DFT results

[DFT-r2SCAN] SrZrN2 [R-3m, no. 166]: energy given off on taking up O2 = 8.18 eV per molecule, mass that the first step takes up as O2 = 5.8 %
[DFT-r2SCAN] KLaTe4 [P4/nbm]: energy given off on taking up O2 = 6.65 eV per molecule, mass that the first step takes up as O2 = 1.4 %
[r2SCAN+rVV10] K2CuNbSe4 [Fddd]: energy given off on taking up O2 = 5.59 eV per molecule, mass that the first step takes up as O2 = 5.6 %
[DFT-r2SCAN] Gd6MnBi2 [P-62m, no. 189], species: O2: energy given off on taking up O2 = 12.04 eV per molecule, mass that the first step takes up as O2 = 5.9 %
[DFT-r2SCAN] MgCuSb [Pnma, no. 62]: energy given off on taking up O2 = 9.87 eV per molecule, mass that the first step takes up as O2 = 7.6 %
[DFT-r2SCAN] Tl2CdSnS4 [Pmma, no. 51] (remark: the crystal is unstable): energy given off on taking up O2 = 4.14 eV per molecule
[r2SCAN+rVV10] LiSrAs [Pnma, no. 62]: energy given off on taking up O2 = 7.96 eV per molecule, mass that the first step takes up as O2 = 2.4 %
[r2SCAN+rVV10] CsAuSe3 [C2/c, no. 15] (remark: the crystal is unstable): energy given off on taking up O2 = 3.03 eV per molecule
[r2SCAN+rVV10] K2HgTe2 [Ibam]: energy given off on taking up O2 = 3.96 eV per molecule, mass that the first step takes up as O2 = 9.0 %
[DFT-r2SCAN] NaMgBi [Pnma, no. 62]: energy given off on taking up O2 = 10.23 eV per molecule, mass that the first step takes up as O2 = 6.2 %
[DFT-r2SCAN] CdGe2P2 [P1] (remark: the crystal is unstable): energy given off on taking up O2 = 6.39 eV per molecule